Computed values

r²SCAN run on Sc2AuN (Cmcm) finished: unscreened free-electron (Drude) plasma energy = 3.09 eV, minimum unscreened plasma energy over polarizations = 2.02 eV, lowest plasmon energy = 12.00 eV, solar absorptance αs (opaque) = 53 %, visible transmittance T_vis at a film thickness of 10 nm = 37 %, energy width ΔE of the hyperbolic window = 0.00 eV
r²SCAN run on Ho4Ni2InGe4 (C2/m) finished: unscreened free-electron (Drude) plasma energy = 2.56 eV, minimum unscreened plasma energy over polarizations = 2.15 eV, lowest plasmon energy = 15.40 eV, solar absorptance αs (opaque) = 49 %, visible transmittance T_vis at a film thickness of 10 nm = 23 %, energy width ΔE of the hyperbolic window = 0.00 eV
r²SCAN run on HfZrRh (Cmcm) finished: unscreened free-electron (Drude) plasma energy = 3.97 eV, minimum unscreened plasma energy over polarizations = 3.41 eV, lowest plasmon energy = 13.09 eV, solar absorptance αs (opaque) = 41 %, visible transmittance T_vis at a film thickness of 10 nm = 18 %, energy width ΔE of the hyperbolic window = 0.00 eV
r²SCAN run on Ta5Cu (Cmmm) finished: unscreened free-electron (Drude) plasma energy = 5.16 eV, minimum unscreened plasma energy over polarizations = 4.61 eV, lowest plasmon energy = 21.24 eV, −Re(ε)/Im(ε) at a wavelength of 633 nm = 0.36, solar absorptance αs (opaque) = 35 %, visible transmittance T_vis at a film thickness of 10 nm = 24 %
r²SCAN run on SrLaCu4 (Pmmm) finished: unscreened free-electron (Drude) plasma energy = 4.56 eV, minimum unscreened plasma energy over polarizations = 4.01 eV, lowest plasmon energy = 7.29 eV, −Re(ε)/Im(ε) at a wavelength of 633 nm = 0.90, solar absorptance αs (opaque) = 36 %, visible transmittance T_vis at a film thickness of 10 nm = 41 %
r²SCAN run on V8Cr2Ir (C2/m) finished: unscreened free-electron (Drude) plasma energy = 4.49 eV, minimum unscreened plasma energy over polarizations = 4.17 eV, lowest plasmon energy = 11.37 eV, −Re(ε)/Im(ε) at a wavelength of 633 nm = 0.00, solar absorptance αs (opaque) = 36 %, visible transmittance T_vis at a film thickness of 10 nm = 15 %
r²SCAN run on TiCoNiSn (F-43m) finished: unscreened free-electron (Drude) plasma energy = 1.71 eV, lowest plasmon energy = 15.45 eV, solar absorptance αs (opaque) = 49 %, visible transmittance T_vis at a film thickness of 10 nm = 27 %, average interband dielectric loss factor ε″ over the 800–2500 nm band = 36
r²SCAN run on La4Ir2Pt (I-42d) finished: unscreened free-electron (Drude) plasma energy = 1.62 eV, minimum unscreened plasma energy over polarizations = 1.55 eV, lowest plasmon energy = 11.20 eV, solar absorptance αs (opaque) = 45 %, visible transmittance T_vis at a film thickness of 10 nm = 31 %, energy width ΔE of the hyperbolic window = 0.00 eV
r²SCAN run on Ru5Ga6 (Immm) finished: unscreened free-electron (Drude) plasma energy = 4.28 eV, minimum unscreened plasma energy over polarizations = 3.68 eV, lowest plasmon energy = 19.98 eV, −Re(ε)/Im(ε) at a wavelength of 633 nm = 0.27, solar absorptance αs (opaque) = 42 %, visible transmittance T_vis at a film thickness of 10 nm = 33 %
r²SCAN run on HfRh2 (Cmmm) finished: unscreened free-electron (Drude) plasma energy = 4.70 eV, minimum unscreened plasma energy over polarizations = 3.50 eV, lowest plasmon energy = 10.47 eV, solar absorptance αs (opaque) = 42 %, visible transmittance T_vis at a film thickness of 10 nm = 20 %, energy width ΔE of the hyperbolic window = 0.00 eV
r²SCAN run on Ca2Rh2Al (Immm) finished: unscreened free-electron (Drude) plasma energy = 4.86 eV, minimum unscreened plasma energy over polarizations = 3.52 eV, lowest plasmon energy = 8.25 eV, solar absorptance αs (opaque) = 46 %, visible transmittance T_vis at a film thickness of 10 nm = 35 %, energy width ΔE of the hyperbolic window = 0.31 eV
r²SCAN run on ScTiNi4 (F-43m) finished: unscreened free-electron (Drude) plasma energy = 3.30 eV, lowest plasmon energy = 9.76 eV, −Re(ε)/Im(ε) at a wavelength of 633 nm = 0.92, solar absorptance αs (opaque) = 32 %, visible transmittance T_vis at a film thickness of 10 nm = 22 %, average interband dielectric loss factor ε″ over the 800–2500 nm band = 62
r²SCAN run on LuNiH4 (Cmcm) finished: unscreened free-electron (Drude) plasma energy = 4.12 eV, minimum unscreened plasma energy over polarizations = 3.15 eV, lowest plasmon energy = 17.71 eV, solar absorptance αs (opaque) = 57 %, visible transmittance T_vis at a film thickness of 10 nm = 55 %, energy width ΔE of the hyperbolic window = 0.00 eV
r²SCAN run on MgHf2ZrN4 (Imma) finished: unscreened free-electron (Drude) plasma energy = 5.75 eV, minimum unscreened plasma energy over polarizations = 5.65 eV, lowest plasmon energy = 2.52 eV, width of the transparency window above the plasmon = 0.00 eV, −Re(ε)/Im(ε) at a wavelength of 633 nm = 1.5, solar absorptance αs (opaque) = 36 %
r²SCAN run on Sc3AlO (Cmcm) finished: unscreened free-electron (Drude) plasma energy = 3.31 eV, minimum unscreened plasma energy over polarizations = 1.57 eV, lowest plasmon energy = 14.09 eV, solar absorptance αs (opaque) = 50 %, visible transmittance T_vis at a film thickness of 10 nm = 35 %, energy width ΔE of the hyperbolic window = 0.00 eV
r²SCAN run on CrCo5Al4 (P4/mmm) finished: unscreened free-electron (Drude) plasma energy = 3.03 eV, minimum unscreened plasma energy over polarizations = 2.64 eV, lowest plasmon energy = 18.53 eV, solar absorptance αs (opaque) = 47 %, visible transmittance T_vis at a film thickness of 10 nm = 24 %, energy width ΔE of the hyperbolic window = 0.00 eV